Calculated properties

Q: What does DFT (r2SCAN) give for In substituting for Ga (12-fold site) in Y4PtGa12 [Im-3m] (1 in 24)?
A: The near-Fermi-level density of states (DOS, window half-width ≈ 0.4 eV) is 0.230 states/eV per atom.

Task: estimate the DFT (r2SCAN) result for a Cu substitutional on Mn (next to 7 Al and 5 Mn) in γ2-Mn5Al8 (1/10 substitution).
Answer: near-Fermi-level density of states (DOS, window half-width ≈ 0.4 eV) 0.475 states/eV per atom, spin polarisation near the Fermi level -24.88 %, M_tot per cell 24.92 μB and maximum spin magnetic moment on a single atom 3.370 μB

Q: What does r2SCAN+rVV10 give for CaPdGa2Ge [#107]?
A: The near-Fermi-level density of states (DOS, window half-width ≈ 0.4 eV) is 0.281 states/eV per atom.

Q: What does DFT (r2SCAN) give for a Ca substitutional on Ba (16-fold site) in Ba5Al6 [#187] (1/15 substitution)?
A: The near-Fermi-level density of states (DOS, window half-width ≈ 0.4 eV) is 0.639 states/eV per atom.

Q: What does DFT (r2SCAN) give for CaMgAu5 [#119]?
A: The near-Fermi-level density of states (DOS, window half-width ≈ 0.4 eV) is 0.328 states/eV per atom.

Task: estimate the DFT (PBEsol) result for a neutral Te monovacancy (next to 3 Hf) in a sheet of Hf2NbTe6 (cell size N_atoms = 27).
Answer: near-Fermi-level density of states (DOS, window half-width ≈ 0.4 eV) 0.466 states/eV per atom

Task: estimate the hybrid DFT (HSE06) result for a neutral Zn monovacancy (6-fold site) in LaAu9Zn3 [#2] (cell size N_atoms = 26).
Answer: near-Fermi-level density of states (DOS, window half-width ≈ 0.4 eV) 0.280 states/eV per atom

Task: estimate the TM result for CsCl-type rhodium aluminide.
Answer: near-Fermi-level density of states (DOS, window half-width ≈ 0.4 eV) 0.325 states/eV per atom

Q: What does hybrid DFT (HSE06) give for a neutral C interstitial in MoCo2Al [P4/mmm] (32-atom cell)?
A: The near-Fermi-level density of states (DOS, window half-width ≈ 0.4 eV) is 0.306 states/eV per atom.

Q: What does HSEsol give for a Mn substitutional on Pt in NiAs-type PtSn (x_Mn = 25%)?
A: The near-Fermi-level density of states (DOS, window half-width ≈ 0.4 eV) is 0.339 states/eV per atom, the spin polarisation near the Fermi level is -0.33 %, the M_tot per cell is 3.894 μB and the maximum spin magnetic moment on a single atom is 4.203 μB.

Task: estimate the hybrid DFT (HSE06) result for a Ga substitutional on Al (next to 9 Al and 3 Cu) in CoCuAl4 [#156] (1/16 substitution) (remark: doubtful: the cells may be in different spin or electronic states, so their differences needn't come from the stated change).
Answer: near-Fermi-level density of states (DOS, window half-width ≈ 0.4 eV) 0.311 states/eV per atom, spin polarisation near the Fermi level -11.98 %, M_tot per cell 6.568 μB and maximum spin magnetic moment on a single atom 1.843 μB

Q: What does DFT (PBEsol) give for Y4HfTiIr2Si4 [#121] (remark: doubtful)?
A: The near-Fermi-level density of states (DOS, window half-width ≈ 0.4 eV) is 0.773 states/eV per atom, the maximum spin magnetic moment on a single atom is 0.080 μB and the alloy formation enthalpy from the P-4m2 parent compounds Y2TiIrSi2 and Y2HfIrSi2 is 6.943 meV per atom.

Task: estimate the SCAN result for a neutral N monovacancy (next to 3 Nb and 3 Ti) in TiNbWN3 [#156] (cell size N_atoms = 24).
Answer: near-Fermi-level density of states (DOS, window half-width ≈ 0.4 eV) 0.366 states/eV per atom

Q: What does BLYP give for V2Ru3Ir3 [#6]?
A: The near-Fermi-level density of states (DOS, window half-width ≈ 0.4 eV) is 0.960 states/eV per atom.

Q: What does HISS give for a Pb substitutional on vanadium in NbVW2 [#216] (1/8 substitution)?
A: The near-Fermi-level density of states (DOS, window half-width ≈ 0.4 eV) is 0.607 states/eV per atom.

Task: estimate the DFT (PBEsol) result for a neutral C interstitial in VNi2Si3 [P-4m2] (24-atom cell).
Answer: near-Fermi-level density of states (DOS, window half-width ≈ 0.4 eV) 0.543 states/eV per atom